DFT results

| Formula | Space group | System | Functional | Remark | Surface energy [J/m²] |
|---|---|---|---|---|---|
| Sr5Ge2N6 | #15 | (11-1)-oriented surface | r2SCAN meta-GGA | - | 0.86 |
| LiAuGe2Cl6 | #1 | (11-1)-oriented surface | r2SCAN meta-GGA | - | 0.06 |
| ZrSnTe3 | #62 | (001)-oriented surface | r2SCAN meta-GGA | - | 0.06 |
| Dy3PbC | #221 | (100)-oriented surface | r2SCAN meta-GGA | - | 1.03 |
| Gd2Mn2Ni5Cu3 | Cmcm | (010) surface | r2SCAN meta-GGA | - | 1.70 |
| Rh2InP | #59 | (001)-oriented surface | r2SCAN meta-GGA | - | 1.19 |
| Gd2ZnAs2O | #166 | (01-18)-oriented surface | r2SCAN meta-GGA | - | 0.65 |
| Cs14Rb4O7 | #147 | (01-11)-oriented surface | r2SCAN+rVV10 | perhaps lowered by a distortion | 0.19 |
| Mg2GaAlO5 | Ima2 | (411) surface | r2SCAN meta-GGA | - | 1.61 |
| TlAu3S2 | P-3m1 | (0001) surface | DFT (PBEsol) | perhaps lowered by a distortion | 0.21 |
| GeSi2O6 | #5 | (001)-oriented surface | r2SCAN meta-GGA | - | 0.59 |
| BiPd3Te2 | #194 | (10-12)-oriented surface | r2SCAN+rVV10 | - | 0.73 |
| NaBi2SbO6 | #205 | (111)-oriented surface | r2SCAN+U | - | 0.83 |
| GeP3 | #166 | (0001)-oriented surface | r2SCAN+D4 | - | 0.33 |
| Ti3Se4 | #176 | (10-10)-oriented surface | DFT (PBEsol) | - | 0.81 |
| chalcopyrite LiAlTe2 | - | (211)-oriented surface | r2SCAN+rVV10 | - | 0.58 |